- In2GaP2Sb [P3m1]: DFT-PBEsol volume 26 Å³/atom